1. Hf₄SiN₃ (P6₃/mmc, No. 194), neutral Cᵢ center, 48-atom cell: DFT-HSE06 electronic DOS in a window of about ±0.4 eV centered on the Fermi energy 0.256 states/eV per atom
2. Sn₃Si₁₁C₂ (P3m1, No. 156): vdW-DF3-opt1 electronic DOS in a window of about ±0.4 eV centered on the Fermi energy 0.135 states/eV per atom